Calculated properties

compound; case; functional; remark; result
a-MoO3 with 4.1 OH/nm² (Mo native oxide model); "reaction [C6H6N]* + Ru(tmm)(CO)3 → [C6H6N]Ru(tmm)(CO)2* + CO (Ru(tmm)(CO)3 = tricarbonyl(trimethylenemethane)ruthenium) at a full inhibitor layer of aniline (bound by aniline + OH* → C6H6N* + H2O; 2.7 per nm²), less one molecule per cell,, 1.46 nm² periodic slab model"; optB88-vdW//r2SCAN+rVV10; "not checked against measurements; one patch of a glass that a learned potential made"; "reaction energy with the products still adsorbed, referenced to the separated reactants 0.44 eV; ΔEr for non-interacting reactants going to non-interacting products 0.75 eV"
non-crystalline HfO2 (OH coverage 6.7 nm⁻²) carrying the Ru(chd)(CO)2* fragment of Ru(chd)(CO)3 → Ru(chd)(CO)2* + CO; reaction Ru(chd)(CO)2* + H2 → RuH(CO)2(chd·H)* (and then RuC8H10O2 leaves to the gas), 1.19 nm² periodic slab model; r2SCAN+rVV10; "not checked against measurements; one patch of a glass that a learned potential made"; "reaction energy with the products still adsorbed, referenced to the separated reactants -0.30 eV; ΔEr for non-interacting reactants going to non-interacting products 0.78 eV; product desorption energy 1.07 eV"
bare Mo(110); reaction WCl5 → WCl4* + Cl*, 1.12 nm² cell; rev-vdW-DF2//r2SCAN+rVV10; "not checked against measurements; a structure isn't fully relaxed"; reaction energy with the products still adsorbed and the surface annealed, referenced to the separated reactants -6.81 eV
bare Ir(111); "reaction MoCl5 → MoCl5* (between the inhibitors) at a full inhibitor layer of (dimethylamino)trimethylsilane (bound by SiMe3(NMe2) → SiC5H14N* + ½ H2; 1.9 per nm²), 1.59 nm² cell"; r2SCAN+rVV10; "not checked against measurements; the inhibitors move aside, over an unknown barrier"; reaction energy with the products still adsorbed, referenced to the separated reactants -3.02 eV
TiN(111) + 1 ML O (next-layer N sites) + 1/3 ML H (on O); reaction O-H* + MoO2(acac)2 → O-MoO2(acac)* + Hacac (MoO2(acac)2 = bis(acetylacetonato)dioxomolybdenum), 1.62 nm² periodic slab model; r2SCAN+rVV10; "not checked against measurements; other bonds change too"; ΔEr for non-interacting reactants going to non-interacting products -0.26 eV
clean distorted cubic-phase TaN(100); "reaction MoO2Cl2 → MoO2Cl* + Cl* at a full inhibitor layer of (dimethylamino)trimethylsilane (bound by SiMe3(NMe2) → SiC5H14N* + ½ H2; 1.9 per nm²), 1.54 nm² periodic slab model"; r2SCAN+rVV10; "not checked against measurements; its electronic state is in doubt; the ideal slab's distortion is peculiar to this cell"; reaction energy with the products still adsorbed, referenced to the separated reactants -6.26 eV
F-terminated amorphous SiO2 (4.1 F nm⁻²); "reaction Hf(NEtMe)4 → Hf(NEtMe)3* + NEtMe* (opening one of the surface's Si-O bonds; Hf(NEtMe)4 = tetrakis(ethylmethylamido)hafnium), 1.45 nm² periodic slab model"; HSE06-D3(BJ)//r2SCAN+rVV10; "not checked against measurements; one patch of a glass that a learned potential made; the slab has a lower form"; reaction energy with the products still adsorbed and the surface annealed, referenced to the separated reactants -1.90 eV
β-Si3N4(0001) with 6.0 OH and 6.0 NH per nm²; reaction O-H* + Ru(C6H6)(chd) → O-Ru(chd)(C6H6·H)* (Ru(C6H6)(chd) = (benzene)(1,3-cyclohexadiene)ruthenium), 1.50 nm² cell; r2SCAN+rVV10; "not checked against measurements; the slab has a lower form"; reaction energy with the products still adsorbed, referenced to the separated reactants 0.26 eV
bare W(110); "reaction MoCl5 → MoCl4* + Cl* at a full inhibitor layer of phenol (bound by phenol → C6H5O* + ½ H2; 2.7 per nm²), 1.48 nm² cell"; optB88-vdW//r2SCAN+rVV10; "not checked against measurements; other bonds change too; the inhibitors move aside, over an unknown barrier"; reaction energy with the products still adsorbed, referenced to the separated reactants -1.60 eV
hydroxylated hexagonal La2O3(0001), with 10.0 OH per nm²; "reaction [C6H6N]* + HfCl4 → Cl* + [C6H6N]HfCl3 at a full inhibitor layer of aniline (bound by aniline + OH* → C6H6N* + H2O; 3.3 per nm²), less one molecule per cell,, 1.20 nm² cell"; rev-vdW-DF2//r2SCAN+rVV10; "not checked against measurements; in the adsorbed product the ligand only bridges to the surface; the slab has a lower form; the surface has many forms, and lower ones may exist"; reaction energy with the products still adsorbed, referenced to the separated reactants -1.30 eV
hydroxylated monoclinic ZrO2(-111), with 4.5 bridging OH per nm²; "reaction MoCl5 → MoCl4* + Cl* at a full inhibitor layer of ethanol (bound by EtOH + OH* → C2H5O* + H2O; 4.5 per nm²), 1.33 nm² cell"; rev-vdW-DF2//r2SCAN+rVV10; "not checked against measurements; in the adsorbed product the ligand only bridges to the surface"; reaction energy with the products still adsorbed, referenced to the separated reactants -0.75 eV
wurtzite CoO(0001) with 5.7 bridging OH per nm² (a model of cobalt's native oxide); reaction O-H* + Mo(NtBu)2(NMe2)2 → O-Mo(NtBu)(NHtBu)(NMe2)2* (Mo(NtBu)2(NMe2)2 = bis(tert-butylimido)bis(dimethylamido)molybdenum), 1.40 nm² cell; r2SCAN+rVV10; not checked against measurements; reaction energy with the products still adsorbed, referenced to the separated reactants -2.22 eV
clean (100) facet of Cu; "reaction MoCl5 → MoCl5* (between the inhibitors) at a full inhibitor layer of butanethiol (bound by BuSH → C4H9S* + ½ H2; 5.9 per nm²), less one molecule per cell,, 1.01 nm² periodic slab model"; optB88-vdW//r2SCAN+rVV10; "not checked against measurements; the inhibitors move aside, over an unknown barrier; the reference layer relaxed to a lower form"; reaction energy with the products still adsorbed, referenced to the separated reactants -1.99 eV
F-terminated amorphous Al2O3 (7.2 F nm⁻²); reaction RuCp2 → Ru(C5H5)* + C5H5* (RuCp2 = bis(cyclopentadienyl)ruthenium), 1.11 nm² periodic slab model; rev-vdW-DF2//r2SCAN+rVV10; "not checked against measurements; a structure isn't fully relaxed; one patch of a glass that a learned potential made; the slab has a lower form"; reaction energy with the products still adsorbed, referenced to the separated reactants 2.05 eV
Si(100)-(2×1), with one NH2 and one H on each dimer, and every NH2 on the same side of the row; reaction Si-H* + MoO2Cl2 → Si-(MoO2Cl2·H)*, 1.18 nm² cell; optB88-vdW//r2SCAN+rVV10; not checked against measurements; reaction energy with the products still adsorbed, referenced to the separated reactants -1.34 eV
non-crystalline Ta2O5 (OH coverage 4.7 nm⁻²) carrying the O-Ru(dmpd)* fragment of O-H* + Ru(dmpd)2 → O-Ru(dmpd)* + Hdmpd; reaction Ru(dmpd)* + H2 → RuH* + Hdmpd, 1.27 nm² periodic slab model; rev-vdW-DF2//r2SCAN+rVV10; "not checked against measurements; one patch of a glass that a learned potential made; the precursor's own reaction is doubtful; the reference surface relaxed to a lower form; the slab has a lower form"; "reaction energy with the products still adsorbed, referenced to the separated reactants -0.18 eV; ΔEr for non-interacting reactants going to non-interacting products 2.89 eV; overall energy change from isolated reactants to isolated products (with annealing of the surface) 2.33 eV; product desorption energy 3.07 eV"
clean (0001) facet of Ru; "reaction Ru(tmm)(CO)3 → Ru(tmm)(CO)2* + CO* (Ru(tmm)(CO)3 = tricarbonyl(trimethylenemethane)ruthenium) at a full inhibitor layer of diethyl disulfide (bound by Et2S2 → 2 C2H5S*; 2.5 per nm²), less one molecule per cell,, 1.57 nm² periodic slab model"; rev-vdW-DF2//r2SCAN+rVV10; "not checked against measurements; the inhibitors move aside, over an unknown barrier"; reaction energy with the products still adsorbed, referenced to the separated reactants -3.13 eV
Si0.5Ge0.5(100)-(2×1), with one H on each dimer atom; reaction Si-H* + Si3H8 → Si-SiH(SiH3)2* + H2, 1.22 nm² cell; rev-vdW-DF2//r2SCAN+rVV10; "not checked against measurements; one random arrangement of the alloy"; "reaction energy with the products still adsorbed, referenced to the separated reactants -0.59 eV; ΔEr for non-interacting reactants going to non-interacting products -0.53 eV; product desorption energy 0.06 eV"
a-InGaZnO4 (6.9 OH/nm²); "reaction Hf(OtBu)4 → Hf(OtBu)3* + OtBu* (with one of the surface's OH pulled off it and onto the Hf in the product's settled form; Hf(OtBu)4 = tetrakis(tert-butoxo)hafnium), 2.33 nm² periodic slab model"; r2SCAN+rVV10; "not checked against measurements; one patch of a glass that a learned potential made; the slab has a lower form"; reaction energy with the products still adsorbed and the surface annealed, referenced to the separated reactants -1.82 eV